Simulation summary

* BaNiO2 [Cmcm]: r2SCAN+U electron mass (along c) 1.1 m_e, electron mass (along a) 1.8 m_e, electron mass (along b) 3.0 m_e
* MgCoSi2O6 [No. 15]: r2SCAN+U electron mass (along c) 37 m_e